{"compound": "H3CuZnO3Cl", "space_group": "P21/m", "system": "neutral H interstitial, 36-atom cell", "method": "GGA-PBEsol", "remark": "doubtful: the moment doesn't fit the electron count, so bands are partly filled on this k-mesh", "calculated largest E_g near the Fermi energy [eV]": 0.901, "calculated HOMO-LUMO energy gap ΔE_HL [eV]": 0.000}
{"compound": "CaLi2Br4", "space_group": "C2/m", "system": "Cl replacing Br (3-fold site), site fraction 1/20", "method": "GGA-PBEsol", "remark": "doubtful: it relaxed to a cell whose proportions differ from the given one's by over 8%", "calculated largest E_g near the Fermi energy [eV]": 4.619, "calculated HOMO-LUMO energy gap ΔE_HL [eV]": 4.619}
{"compound": "MnSr2Te2F2", "space_group": "P-4m2", "system": "Cu replacing Mn, site fraction 1/4", "method": "r²SCAN+rVV10", "remark": "doubtful: the moment doesn't fit the electron count, so bands are partly filled on this k-mesh", "calculated largest E_g near the Fermi energy [eV]": 1.487, "calculated HOMO-LUMO energy gap ΔE_HL [eV]": 0.000}
{"compound": "perovskite VKF3", "system": "Rb replacing K, site fraction 1/8", "method": "DD-RSH-CAM", "remark": "not the ground state", "calculated largest E_g near the Fermi energy [eV]": 6.797, "calculated HOMO-LUMO energy gap ΔE_HL [eV]": 6.797, "total spin moment m_s of the cell [Bohr magnetons]": 24, "maximum site-projected spin moment [Bohr magnetons]": 2.489}
{"compound": "VMgO3", "space_group": "Cmcm", "method": "DD-PBE0", "remark": "doubtful", "calculated largest E_g near the Fermi energy [eV]": 5.076}
{"compound": "PtSn3S6Se2", "space_group": "P3m1", "method": "HSE06+D3(BJ)", "calculated largest E_g near the Fermi energy [eV]": 0.908, "calculated HOMO-LUMO energy gap ΔE_HL [eV]": 0.908}
{"compound": "AlGa3P3As", "space_group": "Pmm2", "method": "MS-B86bl", "calculated largest E_g near the Fermi energy [eV]": 1.656, "calculated HOMO-LUMO energy gap ΔE_HL [eV]": 1.656}
{"compound": "TiHf2S4Se2", "space_group": "P-3m1", "system": "Cl replacing S (next to 3 Ti), x_Cl = 25%", "method": "vdW-DF2", "calculated largest E_g near the Fermi energy [eV]": 0.596, "calculated HOMO-LUMO energy gap ΔE_HL [eV]": 0.000}